Calculated properties

Q: What does DFT-PBEsol give for Y4BiAsO4 (space group C2/m) (-4.5% uniaxial strain along [010])?
A: The density of states N(E) averaged over approximately EF ± 0.2 eV is 0.134 states/eV per atom, the elastic strain energy is 11.62 meV/atom and the uniaxial tensile stress (negative in compression) is -4.152 GPa.

Task: estimate the DFT-PBE result for FeCo2Ni4Au (space group Pmm2) (-2% equibiaxial strain in (100)).
Answer: density of states N(E) averaged over approximately EF ± 0.2 eV 0.993 states/eV per atom, spin polarization near the Fermi level -68.32 % and maximum local spin moment 2.636 μB

Task: estimate the revTPSS result for RuWCN (space group P63mc).
Answer: density of states N(E) averaged over approximately EF ± 0.2 eV 0.613 states/eV per atom

Task: estimate the DFT-PBEsol result for NiAs-type CrSb (space group P63/mmc).
Answer: density of states N(E) averaged over approximately EF ± 0.2 eV 0.583 states/eV per atom, mean magnitude of the group velocity on the Fermi surface 4.493 10⁵ m/s, spin polarization near the Fermi level 22.54 % and maximum local spin moment 2.635 μB
When it is measured, the ordered moment is 2.8 μB (NiAs type, for Cr, neutron diffraction).

Task: estimate the rev-vdW-DF2 result for Na2NBr (space group P-6m2).
Answer: density of states N(E) averaged over approximately EF ± 0.2 eV 0.298 states/eV per atom

Q: What does DFT-r2SCAN give for SnSi2 (space group I4/mmm)?
A: The density of states N(E) averaged over approximately EF ± 0.2 eV is 0.430 states/eV per atom and the mean magnitude of the group velocity on the Fermi surface is 13.22 10⁵ m/s.

Q: What does DFT-PBE give for AlCu (space group Pm-3m)?
A: The density of states N(E) averaged over approximately EF ± 0.2 eV is 0.347 states/eV per atom, the mean magnitude of the group velocity on the Fermi surface is 9.032 10⁵ m/s and the E − E(P-1) is 66.90 meV/atom.

Task: estimate the DFT-PBEsol result for ZrHfN2 (space group P4/mmm) (on the lattice of ZrTiN2).
Answer: density of states N(E) averaged over approximately EF ± 0.2 eV 0.273 states/eV per atom and mean magnitude of the group velocity on the Fermi surface 11.19 10⁵ m/s